Computed values

Task: estimate the DD-r2SCAN result for Cr on Cd's site in zinc-blende CdTe (F-43m) (net spin 4 μB at charge 0 and 5 μB at charge -1).
Answer: offset ΔQ of the potential energy curve minima for charge states 0 and -1 4.73 amu^½ Å and largest atomic displacement between the 0 and -1 charge states 0.13 Å